Simulation summary

GLLB-SC gives BaTiO3 (space group Amm2) an effective mass of electrons of 0.98 m₀. In experiments on BaTiO3 (phase not stated), the electron mass is 10 m_e (smallest effective mass, slightly oxygen-deficient).
DFT-PBEsol predicts that Cd2TeSO8 (space group P-4m2) (at 0.5 GPa) (remark: doubtful: the cell may not be fully relaxed) has an effective mass of electrons of 0.48 m₀.
DFT-HSE06 gives RbBrCl2 (space group R-3m) (+2% biaxial strain in the (0001) plane, other dimensions held) an effective mass of electrons of 0.97 m₀.
WC predicts that MgSnH6 (magnesium tin hydride) (space group P312) has an effective mass of electrons of 0.25 m₀.
HSE06+D3 predicts that C4H5N3O2 (space group P1) (+3% uniaxial strain along [100]) (remark: doubtful) has an effective mass of electrons of 2.62 m₀.
r2SCAN+D3(BJ) predicts that C28H30O2S2 (space group P-1) (at 3 GPa) has an effective mass of electrons of 1.12 m₀.
DFT-r2SCAN predicts that Fr3KBr4 (space group Cmmm) (+3% uniaxial strain along [010], other dimensions held) has an effective mass of electrons of 0.37 m₀.
rev-vdW-DF2 predicts that TiPtO4 (titanium platinum oxide) (space group C2/m) (remark: doubtful) has an effective mass of electrons of 2.33 m₀.
DFT-PBEsol predicts that K2ScInO4 (potassium scandium indium oxide) (space group P-6m2) (+1% biaxial strain in the (0001) plane) has an effective mass of electrons of 0.49 m₀.
TASK gives Pb4HgS3Se2 (space group I4/mmm) an effective mass of electrons of 0.21 m₀.
WC predicts that Ti2Au2AlIn (space group P-4m2) (remark: doubtful) has an effective mass of electrons of 0.58 m₀.
sX-LDA gives K2H2Te (space group C2/c) an effective mass of electrons of 0.47 m₀.